Calculated properties

According to transition-state theory on r²SCAN+rVV10, the reaction [C6H5N]H* + Hf(NMe2)4 → [C6H5N]Hf(NMe2)3* + HNMe2 (Hf(NMe2)4 = tetrakis(dimethylamido)hafnium) at a full inhibitor layer of aniline (bound by aniline + OH* → C6H6N* + H2O; 4.6 per nm²), less one molecule per cell, on OH-terminated monoclinic HfO2(-111) (2.3 terminal and 2.3 bridging OH nm⁻²) (1.31 nm² cell, gas at 10 Pa) (remark: not checked against measurements; from a constrained structure, not a true saddle; the final products' energy is unknown; with estimated vibrations) has a log10 of the net rate per site in s⁻¹ at 150 °C, ignoring competing reactions of -47.1, a log10 of the net rate per site in s⁻¹ at 250 °C, ignoring competing reactions of -39.8 and a log10 of the net rate per site in s⁻¹ at 350 °C, ignoring competing reactions of -34.8.